Calculated properties

r2SCAN+rVV10 run on 44La2O3–31Ta2O5–25Al2O3 glass (mol%) (remark: a learned potential made the glass) finished: density = 6.432 g/cm³, Young modulus = 98.9 GPa, average cation coordination number = 6.13, bond length averaged over all bonds = 2.223 Å, energy of formation from the elements = -3.44 eV/atom